## the aqueous conversion of [Ce(C3H5O3)(H2O)7]²⁺ (tricapped trigonal prismatic, doublet, ligand bound by 1 alcohol OH and 1 carboxyl O, protonated at coordinated alcohol O) to [Ce(C3H5O3)(H2O)8]²⁺ (capped square antiprismatic, doublet, ligand bound by 1 carboxyl O, protonated at alcohol O), balanced by liquid water; ligand, in any protonation state: L-lactate
ωB97M-V/SMD//B3LYP-D4 with 12 explicit outer waters and a learned potential's vibrations results
remark: not checked against measurements; unsure by about 10 kJ/mol
standard Gibbs energy change (ΔG°, 25 °C): 18.0 kJ mol⁻¹

## zinc-blende CdTe [F-43m], P on Te's site next to interstitial H, charge 0, atom: P with 1 H at 1.43 Å and 3 Cd at 2.54 Å, part of the defect
PBEsol ΔSCF on r2SCAN geometries results
remark: such values missed their lab check, which had only other elements
P 2p BE shift referenced to the phosphorus-on-tellurium defect with charge -1: 0.90 eV

## bond scission RuCl2(CO)3* → RuCl(CO)3* + Cl* on Ru/Si-terminated CsCl-structure RuSi(110) bearing 3.1 coadsorbed N(CH3)2 per nm², surface cell area 0.97 nm²
harmonic transition-state theory on RPBE//rev-vdW-DF2 results
remark: the barrier may be too high, as the path starts above the reactants' lowest state; the surface itself rearranges; may be too fast, as any rise to the separated fragments isn't counted
log10 of the reactive uptake coefficient at 300 °C, excluding site blocking by the layer: -15.6

## ferroelectric orthorhombic hafnia, point defect Zr_Hf, charge -1, spin 1/2, about C1 symmetry, nucleus: Zr with 7 O at 2.10 to 2.29 Å, part of the defect and with the most spin
DD-PBE0 on HSE06 geometries results
remark: hardly checked against measurements for such a metal; the electron may be partly the host's own; the orbital term is left out, and may be large; the isotropic part lacks core polarization
b(⁹¹Zr) (axial hf coupling, A∥ = a + 2b): -18.7 MHz

## bare Si0.5Ge0.5(100)-p(2×2) with asymmetric dimers, one impact of a neutral 15 eV Ar atom, incidence along the surface normal, impact parameter 0.80 Å with respect to first-layer Ge and 1.81 Å with respect to Ge at 1.5 Å depth, surface temperature 0 K, depth counted downward from the top host atom
r2SCAN molecular dynamics results
remark: one trajectory, not a mean
instantaneous depth of the bombarding particle 1.3 fs into the trajectory: -3.79 angstrom
instantaneous depth of the bombarding particle 8.9 fs into the trajectory: -3.14 angstrom
instantaneous depth of the bombarding particle 16.7 fs into the trajectory: -2.49 angstrom
instantaneous depth of the bombarding particle 24.8 fs into the trajectory: -1.85 angstrom
instantaneous depth of the bombarding particle 34.8 fs into the trajectory: -1.24 angstrom
instantaneous depth of the bombarding particle 37.2 fs into the trajectory: -1.15 angstrom

## bare Si(100), with buckled dimers (p(2×2)), reaction AlMe2* → AlMe* + Me* (further dissociation; following AlMe3 → AlMe2* + Me*; the grafted Al is bonded to two Si of the surface), 1.18 nm² cell
RPBE//r2SCAN+rVV10 results
remark: not checked against measurements
activation energy: 0.64 eV
reverse activation energy: 1.29 eV

## bixbyite In2O3 [Ia-3], Mo on In's site, charge +1, spin 1, on the In site with 6 O at a mean 2.19 Å, about C2 symmetry, nucleus: In with 6 O at 2.13 to 2.28 Å, 3.85 Å from the atom with the most spin, mean of 2 alike
PBEsol on HSE06 geometries results
remark: rough, as it's sensitive to the k-mesh; the isotropic part lacks core polarization
indium-115 isotropic HFC constant: 15.2 MHz
¹¹⁵In dipolar hyperfine coupling T (A∥ = A_iso + 2T): 0.79 MHz

## bare β-Ga2O3(010), surface Ga atom (bonded to 5 O; 1.7 Å below the adsorbate-free surface's top heavy atom) beside reacted SiF4 (split into F3Si (on Ga and O) and F (on Ga)), coverage 0.73 per nm²
PBEsol ΔSCF on r2SCAN+rVV10 geometries results
remark: its lab check passed, but had no case like this; the surface is metastable, as it has a lower form; other products may be lower
ΔBE(Ga 2p3/2) vs. the substrate peak: 0.72 eV

## diamond-cubic Ge [Fd-3m], Al on Ge's site next to C on Ge's site, at the measured lattice, charge -1, C3v symmetry, local vibrational mode: the 4th highest of 4
r²SCAN results
¹²C→¹³C isotope shift of the harmonic frequency for the defect's C atom: -1.1 cm-1

## amorphous indium zinc oxide with an atomic In:Zn ratio of 5:1, In atom (bonded to 6 O at 2.12 to 2.36 Å), defect-free quenched configuration #3
r2SCAN with semicore states results
remark: such values missed their lab check, which had only other elements; a learned potential made the glass; the sign means little, as η is near 1
¹¹⁵In quadrupolar coupling constant C_Q: 105 MHz

## amorphous gallium zinc oxide with an atomic Ga:Zn ratio of 2:1, Ga atom (neighbours O at 1.86, 1.87 and 1.98 Å; H at 1.54 Å; nearest metal Ga at 2.83 Å; 1.54 Å from the defect) at interstitial H (charge -1; as H on metal; nearest metals Ga at 1.5 Å, Ga at 3.3 Å, Zn at 3.3 Å, Ga at 3.3 Å and Ga at 3.4 Å)
r²SCAN results
remark: such values missed their lab check; a learned potential made the glass; usually not the lowest form at this charge; includes a lasting rearrangement of the glass
NQCC C_Q for Ga-71: -33.2 MHz
η (EFG): 0.80

## thermal ALD of Mo5Si3 on Si-terminated Mo5Si3(110) from MoH2Cp2, then SiH4, then H2, doses: 10 Pa for 2 s then 100 Pa for 10 s then 100 Pa for 10 s, with 5 s purges
a mean-field microkinetic model on r2SCAN+rVV10//rev-vdW-DF2 (worse than guessing on published processes) results
remark: this model missed its lab check; the model has no sink for the precursor's carbon, so any that stays limits growth; no growth of Mo5Si3, with solid SiC favoured; that may be false, as this functional puts deposition too far uphill
net growth per cycle of molybdenum at a deposition temperature of 300 °C: 0.00 atoms/nm²
net growth per cycle of silicon at a deposition temperature of 300 °C: 0.00 atoms/nm²
net growth per cycle of molybdenum at a deposition temperature of 400 °C: 0.00 atoms/nm²
net growth per cycle of silicon at a deposition temperature of 400 °C: 0.00 atoms/nm²

## α-cristobalite SiO2(101) with 4.9 ≡Si-OH per nm² (one OH per surface Si bearing it), etch step (*O)SiF3 + HF(g) + HF(g) → *OH + HF(g) + SiF4(g) (HF breaking the last Si-O back bond, with a second HF as the proton's relay; once the site has reacted with 2 HF), 1.63 nm² surface cell
r2SCAN+rVV10 results
remark: this method missed its lab check on barriers; a higher saddle may lie on the way; the saddle covers only a later part of the step; the saddle covers only part of the step
activation energy of the reverse reaction, measured from the adsorbed products: 0.94 eV

## wurtzite aluminum nitride [P6_3mc], nearest-neighbor Ti_Al–Si_Al pair, +1 charge state, S = 1/2, symmetry close to C1
DD-PBE0 on HSE06 geometries results
N↑ − N↓ summed over all Al atoms: 0.04 electrons
N↑ − N↓ summed over all N atoms: 0.08 electrons
N↑ − N↓ summed over all Si atoms: 0.01 electrons
N↑ − N↓ summed over all Ti atoms: 0.87 electrons

## amorphous gallium zinc oxide with an atomic Ga:Zn ratio of 1:5, O atom (bonded to 1 Ga and 3 Zn; 3.14 Å from the defect) at an O vacancy holding one H (charge -1; as H on metal; the missing O was bonded to 4 Zn; nearest metals Zn at 1.9 Å, Zn at 2.0 Å, Zn at 2.1 Å, Zn at 2.2 Å and Zn at 3.4 Å)
HSE06 on r2SCAN geometries results
remark: such values missed their lab check; a learned potential made the glass; it may ionize in a larger cell; metals trap two of the electrons, and in HSE06 such forms are almost never as stable as charge +1
oxygen-17 quadrupolar coupling C_Q: 2.48 MHz

## α-aluminum oxide, nearest-neighbor Cu_i–La_Al pair, charge +1, atom: O with 3 Al at 1.81 to 1.86 Å and 1 La at 2.54 Å, 2.5 Å from the defect
r²SCAN results
ground-state Bader charge of O: -1.64 e
Bader charge difference Δq of O (defective minus pristine crystal): 0.04 e